[DFT-r2SCAN] amorphous In-Ga oxide (In:Ga = 3:1), O atom (bonded to 2 In and 2 Ga; 3.18 Å from the defect) at interstitial H (charge -1; as a hydroxyl; nearest metals Ga at 2.4 Å, In at 2.4 Å, In at 2.5 Å, In at 2.7 Å and In at 3.5 Å) (remark: such values missed their lab check; a learned potential made the glass; metals trap two of the electrons, and in HSE06 such forms are almost never as stable as charge +1; includes a lasting rearrangement of the glass): ¹⁷O NMR quadrupolar coupling parameter C_Q = 2.77 MHz, EFG asymmetry parameter η = 0.84
[DD-r²SCAN] cubic C (Fd-3m), B–vacancy defect pair (B_C–V_C), spin-polarized, total moment 1 μB at charge state 0 and 2 μB at charge state -1 (remark: such values missed their lab check): emission linewidth at 0 K for electron capture by the 0 charge state = 0.25 eV, emission FWHM at 0 K for hole capture in charge state -1 = 0.25 eV
[DFT-r2SCAN] alpha-GaN, In–Si defect pair (In_Ga–Si_Ga), charge +1, C1 symmetry, local vibrational mode: the 6th highest of 7, in a phonon gap: fractional contribution of the defect's silicon atom to the kinetic energy of the mode = 0.42, mode kinetic energy fraction on N at 1.78 Å from the defect's Si = 0.11, mode kinetic energy fraction on N at 1.77 Å from the defect's Si = 0.10, fraction of the mode's kinetic energy on a nearby Ga atom = 0.06, mode kinetic energy fraction on N at 1.79 Å from the defect's Si = 0.04, mode kinetic energy fraction on N at 1.76 Å from the defect's Si = 0.04
[BEEF-vdW on rev-vdW-DF2 geometries] bare β-Ga2O3(010), ordered monolayer of the phosphonic acid C10H6F17O3P (R-PO(OH)2 → RPO3H* + H*, R = 1H,1H,2H,2H-perfluorodecyl, H* on a surface anion), 2.91 molecules per nm², 2 per cell (remark: not checked against measurements; the uncoated surface has a lower, rebuilt form; protons moved, so the layer isn't quite the equation's product; includes a rearrangement of the surface): monolayer formation energy per molecule from the uncoated substrate and the vapor (negative values favorable) = -3.98 eV
[ωB97M-V//r²SCAN+rVV10] α-AlF3(01-12) (CN = 5 site), ligand transfer F* + SiBr4 → Br* + SiFBr3, which hands Br to a top Al atom (originally bonded to 5 F), 1.92 nm² surface cell (remark: r2SCAN+rVV10 missed its lab check on barriers; a more strongly bound state lies off this path; the ligand ends on another atom): effective barrier including desorption, defined as the largest rise from any state to a later state = 0.49 eV
[r²SCAN+rVV10] amorphous Si3N4 terminated with 4.3 F and 4.3 NH per nm², O atom (bonded to H and C, and to Si of the surface; donating an H bond to N) of intact adsorbed MeOH, surface concentration Γ = 0.86 nm⁻² (remark: one small patch, and a learned potential made the glass; the surface is metastable, as it has a lower form): O–H bond length = 0.99 Å, O–C bond length = 1.44 Å, distance from adsorbate O to the bonded surface Si atom = 2.01 Å, H-bond distance between its own H and the accepting N atom = 1.84 Å, Δz above the uppermost heavy atom of the adsorbate-free surface = 0.0 Å
[PBE0-D3(BJ)//ωB97X-D3(BJ)] post-reactive complex for IrF6 + Ga(CH3)3 → Ir(CH3)F5 + Ga(CH3)2F (ligand exchange, gas phase), quartet state (remark: not checked against measurements; strong spin-orbit coupling is left out): enthalpy relative to the separated reactants at 298 K = -311.0 kJ/mol
[DFT-HSE06] tetragonal HfSiO4 (I41/amd), Si–vacancy defect pair (Si_Hf–V_Hf), charge -1, spin 1/2, about C1 symmetry, nucleus: Si with 4 O at 1.62 to 1.63 Å, 3.49 Å from the atom with the most spin (remark: the isotropic part lacks core polarization): Fermi-contact hyperfine coupling a for silicon-29 = 0.87 MHz, axial component b of the ²⁹Si hyperfine tensor (A∥ = a + 2b) = -0.36 MHz
[optB88-vdW//rev-vdW-DF2] splitting of surface-bound Si2H6 into adsorbed SiH3SiH2 and one hydrogen adatom on the silicon-terminated (10-12) face of TaSi2 precovered with 7.9 bromine atoms per square nanometer, surface cell area 1.53 nm² (remark: the same calculation in rev-vdW-DF2 missed its lab check on clean surfaces' barriers; the layer has a lower arrangement that the search missed; the saddle has no imaginary mode on a rigid slab; the surface itself rearranges; the layer rearranges into a higher form than its reference, and a lower one may exist; may include a further rebuilding of the surface; DFT didn't follow the whole path): apparent activation energy relative to the gas-phase reactant = 0.75 eV
[HSE06 on r²SCAN geometries] a-In-Ga-O (cation ratio In:Ga = 1:5), Ga atom (bonded to 5 O; 3.46 Å from the defect) at an O vacancy (charge +2; the missing O was bonded to 3 Ga; nearest metals Ga at 1.4 Å, Ga at 2.2 Å, Ga at 2.4 Å, Ga at 3.4 Å and Ga at 3.5 Å) (remark: such values missed their lab check; a learned potential made the glass; the structure isn't a minimum in HSE06; includes a lasting rearrangement of the glass): ⁷¹Ga C_Q = 21.8 MHz
[ωB97X-D3(BJ)] the gas-phase insertion RhH(CO)4 + SiCl2 → Rh(SiHCl2)(CO)4: Hirshfeld charge of the rhodium atom in the product = 0.14 e, Hirshfeld charge of the silicon atom in the product = 0.18 e
[r²SCAN+rVV10] α-cristobalite SiO2(101) with 4.9 single silanols per nm², band of the bend of OH bonded to Si (mixed with the Si-O stretch of OH bonded to Si; motion of the slab's own bonds; one mode per cell) at the reacting site before the step O-H* + SiH3(NiPr2) → O-SiH3* + HNiPr2, 1.6 nm² cell: participation of the named motion in the band = 61 %
[DFT-r2SCAN] cubic Mo3Al (Pm-3n), Cr3Si-type, uniaxial tension along [110], other stress components relaxed: interatomic distance of the most elongated Mo-Al neighbor pair at 0% strain in tension = 2.765 Å, interatomic distance of the most elongated Mo-Al neighbor pair at 1% strain in tension = 2.786 Å, interatomic distance of the most elongated Mo-Al neighbor pair at 2.5% strain in tension = 2.818 Å, interatomic distance of the most elongated Mo-Al neighbor pair at 5% strain in tension = 2.872 Å, interatomic distance of the most elongated Mo-Al neighbor pair at 7.5% strain in tension = 2.926 Å, interatomic distance of the most elongated Mo-Al neighbor pair at 10% strain in tension = 2.980 Å
[PBEsol on rescaled r²SCAN geometries] orthorhombic Mo2C (Pbcn), N bound to the Mo vacancy (remark: not checked against measurements; the lowest interstitial has a host atom off its site, which may take a high barrier to reach; in the undisturbed crystal it would dissolve less, bind to vacancies more strongly and perhaps move faster): log10 of the vacancy concentration per host atom required to trap 50% of the N at 100 °C = -13.8, log10 of the vacancy concentration per host atom required to trap 50% of the N at 400 °C = -7.7, log10 of the vacancy concentration per host atom required to trap 50% of the N at 800 °C = -4.8
[DFT-r2SCAN] a-InGaZnO (In:Ga:Zn = 1:3:6), Ga atom (bonded to 4 O; 2.50 Å from the defect) at an O vacancy holding two H (charge 0; as two H on metals; the missing O was bonded to 2 Ga and 1 Zn; nearest metals Ga at 1.8 Å, Ga at 1.9 Å, Zn at 2.5 Å, Ga at 2.6 Å and Zn at 3.2 Å) (remark: not checked against measurements; a learned potential made the glass; with the core hole its sign may differ): Ga 1s BE shift (initial state only) vs. mean Ga BE of the defect-free film = -0.42 eV, ΔEB(Ga 1s, initial state) with respect to the same site in the defect-free cell = 0.11 eV
[LAK ΔSCF on r²SCAN geometries] amorphous In-Ga-Zn oxide (In:Ga:Zn = 4:1:1), nearest metal to an H on metal at an O vacancy holding one H (charge +1) (remark: not checked against measurements; a learned potential made the glass): Ga 2p binding energy shift scatter (1σ, 6 sites where the selected atom is Ga) = 0.22 eV
[CCSD(T) with measured sublimation enthalpies] Pt(PF3)4(g) + 4 O3(g) → Pt(s) + 4 POF3(g) + 4 O2(g): reaction enthalpy at 298 K = -16.98 eV
[DFT-r2SCAN] a-InGaZnO (In:Ga:Zn = 2:3:1), O atom (bonded to 2 In and 1 Ga; 3.11 Å from the defect) at interstitial H (charge +1; as a hydroxyl; nearest metals Ga at 2.6 Å, In at 2.7 Å, In at 2.7 Å, Zn at 3.2 Å and Ga at 3.2 Å) (remark: not checked against measurements; a learned potential made the glass; includes a lasting rearrangement of the glass; without the cell's charged background, about 0.2 eV higher per unit of positive charge; with the core hole its sign may differ): O 1s BE shift (initial state only) vs. mean O BE of the defect-free film = 0.11 eV, ΔEB(O 1s, initial state) with respect to the same site in the defect-free cell = 0.11 eV
[G0W0@ωB97X-D3(BJ)//ωB97X-D3(BJ)] gaseous GeMe3(dmae), name: (2-dimethylaminoethoxy)trimethylgermane: EB of occupied level 7 (numbered from the HOMO, degenerate levels grouped) = 13.2 eV, EB of occupied level 8 (numbered from the HOMO, degenerate levels grouped) = 13.3 eV, EB of occupied level 9 (numbered from the HOMO, degenerate levels grouped) = 13.6 eV, EB of occupied level 10 (numbered from the HOMO, degenerate levels grouped) = 13.9 eV, EB of occupied level 11 (numbered from the HOMO, degenerate levels grouped) = 14.2 eV, EB of occupied level 12 (numbered from the HOMO, degenerate levels grouped) = 14.8 eV
[r²SCAN+rVV10] β-ZrF4(100) slab with one ZrF4 unit added, ligand transfer F* + SiCl4 → Cl* + SiFCl3, which hands Cl to the added Zr atom (originally bonded to 6 F; already with 2 Cl in place of as many F), 1.54 nm² surface cell (remark: the product has a lower form): d(Cl–Zr) of the new bond in the product = 2.35 Å
[HSE06 on r²SCAN geometries] a-Ga-Zn-O (cation ratio Ga:Zn = 5:1), O atom (bonded to 2 Ga and 1 Zn; 3.18 Å from the defect) at an O vacancy holding one H (charge +1; as H on metal; the missing O was bonded to 3 Ga; nearest metals Ga at 1.6 Å, Ga at 1.9 Å, Ga at 3.0 Å, Ga at 3.2 Å and Ga at 3.6 Å) (remark: such values missed their lab check; a learned potential made the glass; includes a lasting rearrangement of the glass; the sign means little, as η is near 1): ¹⁷O NMR quadrupolar coupling parameter C_Q = 5.78 MHz
[DFT-r2SCAN] hexagonal Hf (P63/mmc), bound vacancy–boron pair, exposed to B2H6 and H2 at 1 bar each, equilibrium vacancy population, compound formation suppressed (remark: not checked against measurements; a site further from the vacancy may bind it more): log₁₀ ceq (dissolved B atoms per host atom, T = 100 °C) = -19.1, log₁₀ ceq (dissolved B atoms per host atom, T = 400 °C) = -8.0, log₁₀ ceq (dissolved B atoms per host atom, T = 800 °C) = -2.7
[r²SCAN with half a core hole] a-Ga-Zn-O (cation ratio Ga:Zn = 1:1), O atom (neighbours Ga at 1.85 Å (which has 4 O), Ga at 1.86 Å (5 O), Zn at 2.00 Å (4 O); 1.65 Å from the defect) at an O vacancy (charge +2; the missing O was bonded to 2 Ga and 1 Zn; nearest metals Zn at 1.8 Å, Ga at 2.0 Å, Ga at 2.4 Å, Ga at 3.0 Å and Zn at 3.2 Å), 1 eV broadening, energies calibrated against the measured ZnO peak (remark: not checked against measurements; a learned potential made the glass): oxygen K-edge photoabsorption cross section at peak 1 of 3 = 1.23 Mb, cross section at the 2nd of 3 maxima in the O K-edge NEXAFS = 1.02 Mb, O K-edge XAS peak height (absolute cross section, 3rd of 3 peaks) = 0.68 Mb
[DFT-HSE06] zircon-type ZrSiO4, P incorporated on the O sublattice, chemical potentials referenced to the elemental phases (remark: an unsure finite-size correction; not checked against measurements): energy of formation for net charge +7 with the electron chemical potential at the VBM = -9.52 eV
[LAK on r²SCAN geometries] a-In-Zn-O (cation ratio In:Zn = 2:1), In atom (bonded to 5 O; 3.96 Å from the defect) at interstitial H (charge -1; as H on metal; nearest metals Zn at 1.6 Å, Zn at 2.4 Å, In at 2.7 Å, In at 3.3 Å and In at 3.4 Å) (remark: such values missed their lab check, which had only other elements; a learned potential made the glass; usually not the lowest form at this charge): quadrupole coupling constant C_Q of ¹¹⁵In = -227 MHz
[DD-r²SCAN] 4H-SiC (P63mc), Si on C's site next to a vacancy of C, on the hexagonal site of C and the quasi-cubic site of C, net spin 0 μB at charge 0 and 1 μB at charge -1 (remark: such barriers missed their lab check, and real ones can be far lower): Marcus barrier for electron capture in charge state 0 = 0.01 eV, non-radiative hole-capture barrier by Marcus theory, starting from charge state -1 = 2.41 eV
[RPBE//r²SCAN+rVV10] reconstructed hydroxylated (0001) surface of hexagonal La2O3 with 2.5 of its OH groups per nm² replaced by bromine, reaction OH(surface) + HBr(g) → Br(surface) + H2O(g), 1.20 nm² surface cell (remark: not checked against measurements; a rebuilt layer, which a real surface needn't reach): avg. reaction energy, zero to current coverage = -1.12 eV, coverage-averaged reaction energy, 0.8 nm⁻² → this coverage = -1.11 eV
[HSE06 on r²SCAN+rVV10 geometries] Li and Ta co-doped wurtzite AlN (12.5% and 12.5% of cation sites, respectively), 0 GPa, one Al36Li6Ta6N48 quasirandom supercell, lowest of the unconstrained ferroelectric switching paths found, 48 formula units: computed bandgap (at the transition state) = 1.10 eV
[HISS] O_i near the SiO2/4H-SiC(11-20) interface, host a-SiO2, depth from interface 1: 0.8 Å, bonded neighbors: 2 Si at q = +1, 2 Si at q = -2 (remark: one site in one model; the defect moves or rebonds away from this site; a charge may be bound only by the small cell; the same calculation in HSE06 missed its lab check): +1/0 CTL referenced to the 4H-SiC VBM = 0.50 eV
[one-shot HSE06 on r²SCAN+rVV10 orbitals and geometries] unsupported 6-cation-layer Hf0.5Zr0.5O2 (001) slab cleaved from the monoclinic P21/c phase, Hf/Zr alternating planes, 2×1 cell, bare surfaces, 2 Lu_Hf and 1 V_O per 53 Å² cell, dopants in the subsurface cation layer of the face whose vacuum level was lower before doping (remark: the same calculation in r2SCAN+rVV10 missed its lab check): Lu segregation energy relative to the film center, negative when favorable = -0.165 eV per Lu
[r²SCAN+rVV10] glassy ZnSnO3, reaction Zn-O + H2O → Zn-OH + H-O of one molecule with one Zn-O bond, at one 2 Å bond picked for a low transition state, with the attacked Zn bonded to 4 O, and the leaving O to 2 Zn and 1 Sn at angles of 97° and 125° to the bond, before the molecule comes (remark: a learned potential made the glass): net charge on the attacked Zn by Bader partitioning = 1.32 e, partial charge (Bader) on the leaving O = -1.28 e
[DFT-HSE06] cubic AlP, Pd incorporated on the Al sublattice: nearest-neighbor Pd-P distance (charge state +1) = 2.32 Å, displacement of Pd from the lattice site in charge state +1 = 0.24 Å, nearest-neighbor Pd-P distance (charge state 0) = 2.35 Å, displacement of Pd from the lattice site in charge state 0 = 0.13 Å, nearest-neighbor Pd-P distance (charge state -1) = 2.36 Å, displacement of Pd from the lattice site in charge state -1 = 0.16 Å